Computed values

* Li3LaAgAu3 [Cm]: PET-MAD-S 1.6 (machine-learned potential) energy relative to the composition-weighted average of Li3LaAg4 and Li3LaAu4 in their R-3m forms -23.61 meV per atom